{"compound": "NbZr2ScC4", "space_group": "I4/mmm", "method": "r²SCAN", "crystal density [g/cm^3]": 6.16, "energy relative to competing phases [meV/atom]": 24, "E_coh [eV/atom]": 7.39, "N(EF) [per eV per atom]": 0.14}